## B at the Ir(111)/N-terminated wurtzite AlN(000-1) coincidence interface, area per solute 0.77 nm², supercell with 4:3 surface cells, rotation angle 30°, in-plane strains in AlN of 1% and 1%
r2SCAN meta-GGA results
remark: not checked against measurements; an idealized interface, with no sites tried inside the AlN; the fracture surfaces are metastable; includes a transfer of charge that parted faces wouldn't have
surface segregation energy of an interstitial solute from bulk Ir onto the AlN fracture surface (< 0 when bound): -3.95 eV